Compound & Space group & System & Method & Result \\
\hline
K2LiAlH6 & Fm-3m & neutral H vacancy, 40-atom cell & r2SCAN & mean radial displacement of the defect's first coordination shell (positive outward) 0.025 Å; displacement d$_{max}$ of the most displaced host atom 0.086 Å \\
SnGaTe & C2/m & - & LDA & electronic DOS in a window of about ±0.4 eV centered on the Fermi energy 0.184 states/eV per atom \\
FeCoPt2 & I4/mmm & - & PBEsol+DMFT & calculated energy band gap 0.00 eV \\
In$_{2}$Mg$_{5}$Sr & Immm & neutral Mg on the In site, 24-site supercell, all Δμ = 0 relative to the elemental phases & r2SCAN & formation energy 1.17 eV \\